First-principles data

Randomly distributed substitutional Ge on Al sites in RuAl in Pm3̄m, #221 (Al-site fraction 24%, overall site fraction 11.8/100) was studied in r2SCAN on PBEsol geometries, where its N(EF) equals 0.69 states/(eV atom).